DFT results

SrY2O4 in Pnma / r2SCAN+rVV10 / net magnetization 0.00 μ_B/atom
YHf3(100) slab in Pm-3m, cubic / r2SCAN / E_surf 1.31 J/m²
MnW17Se36 in Amm2, orthorhombic / r2SCAN+rVV10 (remark: the magnetic order is undecided) / net magnetization 0.02 μ_B/atom
Sr6P3N in R-3, rhombohedral / HSE06 / net magnetization 0.00 μ_B/atom
Pb4Ti3TeO13 in R3m, rhombohedral, neutral O vacancy / r2SCAN+U / net moment change per monovacancy (ΔM_vac) 0.00 μB
Y5AgTe4 in I4/m, tetragonal, neutral Ag vacancy / r2SCAN+rVV10 / net moment change per monovacancy (ΔM_vac) 0.00 μB
SrZrO3 in R3m, rhombohedral / DD-RSH-CAM with spin-orbit coupling / theoretical VBM–CBM gap 6.25 eV
Li4Ag4In in P-3m1, (20-23) surface / r2SCAN / E_surf 0.79 J/m²
DyScTe(111) slab in P4/nmm, tetragonal / r2SCAN / E_surf 0.93 J/m²
Mn3Co8Si5 in Pm-3m, cubic, dilute-limit Li incorporation / r2SCAN / enthalpy of solution of Li -0.30 eV / lithium solution energy E_sol at saturation 0.19 eV / volume change per Li solute atom -2.8 Å3
LaP3O9 in C222_1, orthorhombic / r2SCAN+rVV10 / theoretical VBM–CBM gap 5.67 eV
wurtzite InP in P63mc / G0W0 from r2SCAN (with r2SCAN's spin-orbit coupling added) / theoretical spin-orbit-corrected G0W0 minimum direct gap 1.50 eV / theoretical offset of the smallest direct gap above the band gap in G0W0 with SOC 0.00 eV
NaLa(CO3)2 in Pmc2_1, orthorhombic / HSE06 / theoretical VBM–CBM gap 5.74 eV
NdNi2In in Pmma, orthorhombic, neutral Ni vacancy, under nickel-rich conditions / r2SCAN / E_form 0.67 eV
KNa2CuO2 in I4mm, tetragonal / r2SCAN / volume per atom 16.8 Å³ per atom
Sb2Te2S(100) slab in Pnma, orthorhombic / r2SCAN+rVV10 / E_surf 0.23 J/m²
CdVO3Cl in Pnma / HSE06 / theoretical VBM–CBM gap 4.09 eV
TaRh4Zn3 in P4/mmm / r2SCAN / ΔEf -0.64 eV per atom
tetragonal BaCu2S2 / r2SCAN+rVV10 / ΔEf -1.14 eV per atom
ordered Sb2Te1.5Se1.5(100) slab in Cm, monoclinic / band alignment in G0W0 (on r2SCAN's bands) (remark: from the mean of two unlike faces) / IP (G0W0) 5.08 eV / G0W0 electron affinity of the most stable surface 5.03 eV
RhSbSe in P2_13, cubic / HSE06 / theoretical smallest direct gap 1.53 eV
Pb7Bi4Se13 in C2/m, monoclinic / r2SCAN+rVV10 / modulus of elasticity in shear 21 GPa / E-modulus 55 GPa
Y4Co4Ga in C2/m, monoclinic / r2SCAN+rVV10 / surface energy of the most stable facet and termination 1.11 J/m²
Mg2C in Fm-3m, cubic, Al at an interstitial site / the study of a defect in DD-RSH-CAM (with r2SCAN's lattice and size correction) / deepest defect level from the nearest band edge (DD-RSH-CAM) 0.57 eV